Computed values

r2SCAN gives the (110) surface of Sc6Fe2Tl (space group Immm) a work function of 3.5 eV.
r2SCAN+rVV10 predicts that Cd2Sn2AsP3 (space group C2) has a formation energy of -0.2 eV/atom.